First-principles data

* K2CdP2O7 [C2/c, No. 15]: r2SCAN mean phonon frequency ⟨ω⟩ for K atoms 130 1/cm, mean phonon frequency ⟨ω⟩ for Cd atoms 126 1/cm, mean phonon frequency ⟨ω⟩ for P atoms 633 1/cm, mean phonon frequency ⟨ω⟩ for O atoms 491 1/cm